Na2AlH5 (space group P4/mmm), +2.4% biaxial strain in the (110) plane | EV93 | CBM effective mass 0.48 m_e
Pb7SnS6Se2 (space group No. 10), +1.5% biaxial strain in the (100) plane | HSE06 | computed bandgap 0.53 eV
YBO3 (yttrium orthoborate) (space group No. 167) | HSE06 | computed bandgap 7.08 eV
CoGe2 (cobalt digermanide) (space group No. 136) | RPA@r²SCAN | energy relative to the I4/mcm phase 100.7 meV atom⁻¹
Ga10N8AsP (space group No. 21) | PBEsol | density of states within about 0.4 eV of the Fermi energy 0.071 states/eV per atom
W5Mo4Fe (space group No. 123) | PBEsol+DMFT | largest lasting magnetic moment of any d shell in the paramagnetic regime 1.648 μB | largest equal-time local magnetic moment of any d shell 2.181 μB
Ca3Ag2Ga (space group No. 123) | r2SCAN | density of states within about 0.2 eV of the Fermi energy 0.569 states/eV per atom
Nb3Ni4 (space group No. 139), +0.75% biaxial strain in the (110) plane | r2SCAN | strain component in the direction normal to (110) -0.637 %
Ge2H4O2SSe (space group Pc) | HSE06+D3 | mean distance d_avg of the 2 nearest atoms from the Ge site 1.515 angstrom
double perovskite Ba2YSbO6 (space group No. 225) | r2SCAN | volume 15.0 Å3/atom
Mo2Sb3 (space group No. 167) | PBEsol | bulk modulus B 104 GPa
Fe3Co4Ga2 (space group No. 164) | HISS | computed bandgap 0.00 eV